DFT results

We ran r²SCAN on r²SCAN+rVV10 geometries on a free-standing (111) slab of polar orthorhombic (Pca21) Hf0.5Zr0.5O2 with 5 cation layers (P_s along c, interleaved Hf and Zr atomic layers, each surface carrying 4 H2O and the positive one donating 1 H⁺ to the negative one, counts per 45 Å² cell) (remark: not checked against measurements) and found that its surface energy σ (mean of both faces, relative to the crystal and free H2O at 0 K) is -0.32 J m-2, its total energy referenced to the bulk monoclinic (P21/c) crystal and isolated H2O molecules at T = 0 K is -36.5 meV per cation, its E_rel of the parent crystal (reference: bulk monoclinic P21/c) is 54.6 meV per cation and its cumulative H2O adsorption energy per cell on the initially bare film (negative if energetically favoured) is -9.831 eV.
We ran r²SCAN on r²SCAN+rVV10 geometries on a free-standing (-111) film of 2 cation layers cut from monoclinic (P21/c) HfO2 (bare) (remark: not checked against measurements) and found that its surface energy σ (mean of both faces) is 1.23 J m-2, its ΔE vs. bulk monoclinic (P21/c) is 835.6 meV per cation and its magnitude of the vacuum-level offset between the two faces is 0.00 eV.
We ran r²SCAN on r²SCAN+rVV10 geometries on a free-standing (110) film of 4 cation layers cut from tetragonal (P42/nmc) ZrO2 (indexed on a 3.6 × 3.6 × 5.2 Å cell, in-plane lattice relaxed, with areas as cut, bare, held to its symmetry) (remark: not checked against measurements; keeps its phase only while its symmetry is held) and found that its surface energy σ (mean of both faces) is 2.04 J m-2, its ΔE vs. bulk monoclinic (P21/c) is 921.0 meV per cation and its magnitude of the vacuum-level offset between the two faces is 0.00 eV.